Simulation summary

| Crystal | System | Theory | Remark | Result |
|---|---|---|---|---|
| elementary step *HCOOH → *HCOO + *H on Ir(111) in the presence of 1.9 adsorbed MeCp per nm² | 1.61 nm² cell | RPBE//rev-vdW-DF2 | the reactant is unbound in this method, so this means little | transition-state energy relative to the adsorbed reactant 0.12 eV |
| (CH3)3CNH2* dissociation to CH3C(CH2)(CH3)NH2* + H* on CH2CHCHCH2/Ru(0001) with 2.0 CH2CHCHCH2 species/nm² | 1.02 nm² cell | r²SCAN+rVV10//rev-vdW-DF2 | the same calculation in rev-vdW-DF2 missed its lab check on clean surfaces' barriers | transition-state energy relative to the adsorbed reactant 0.69 eV; TS energy shift, covered minus clean surface, gas-referenced 0.61 eV |
| loss of one H atom from adsorbed CH3CH(CH3)OH to the Rh(111) surface, leaving CH3C(CH3)OH* and H*, at a fluorine precoverage of 9.9 atoms per nm² | 1.01 nm² cell | RPBE//rev-vdW-DF2 | the barrier may be too high, as the path starts above the reactants' lowest state; only an estimate, as no saddle converged | transition-state energy relative to the adsorbed reactant 1.47 eV; TS energy shift, covered minus clean surface, gas-referenced 0.08 eV |
| formation of 2 SiH3* from Si2H6* on Mo(321) at a precoverage of 3.6 N(CH3)2 nm⁻² | 1.11 nm² cell | rev-vdW-DF2 | this method missed its lab check on clean surfaces' barriers; an adsorbed state may be short-lived; only a state on top of the layer, and a chemisorbed one may have been missed; it may split as it lands; the layer rearranges into a higher form than its reference, and a lower one may exist; getting through the layer probably has a higher barrier; only an estimate, as no saddle converged; the top lies below the separated reactants or products | transition-state energy relative to the adsorbed reactant -0.03 eV |